PET-OMat-S (machine-learned potential) gives Ga4P2AsSb (P3m1) (-1% uniaxial strain along [1-100]) a lowest zone-centre optic mode frequency (negative when imaginary) of 39.60 cm-1. PBEsol predicts that LuZnRbBr6 (P312, trigonal) has a lowest zone-centre optic mode frequency (negative when imaginary) of 34.69 cm-1, a mean electronic dielectric constant ε_∞ of 3.234, a mean long-wavelength refractive index of 1.798 and a birefringence n_∥ − n_⊥ relative to the optic axis of -0.174. r²SCAN predicts that CsBr2 (C2/m) has a lowest zone-centre optic mode frequency (negative when imaginary) of 16.86 cm-1, a mean electronic dielectric constant ε_∞ of 3.435 and a mean long-wavelength refractive index of 1.853. PET-OMat-S (machine-learned potential) gives Al2GaP2Sb (I-4m2, tetragonal) a lowest zone-centre optic mode frequency (negative when imaginary) of 73.93 cm-1, a lattice thermal conductivity (κ_xx + κ_yy + κ_zz)/3 at room temperature of 22.50 W/m-K, a κ_ph(300 K) perpendicular to the c axis of 26.59 W/m-K and an average lattice thermal conductivity of the isotopically pure crystal at room temperature of 23.06 W/m-K. HSE06 predicts that Mo5V3 (P4/mmm, tetragonal) has a lowest zone-centre optic mode frequency (negative when imaginary) of 64.69 cm-1. optPBE-vdW gives black P (applied [100]–[001] shear of +3%) a lowest zone-centre optic mode frequency (negative when imaginary) of 132.9 cm-1. r²SCAN gives CuHg2AlS4 (I-42m) a lowest zone-centre optic mode frequency (negative when imaginary) of 41.67 cm-1. r²SCAN predicts that PdRhO2 (R-3m, rhombohedral) (uniaxially strained by -1% along [11-20]) has a lowest zone-centre optic mode frequency (negative when imaginary) of 142.8 cm-1.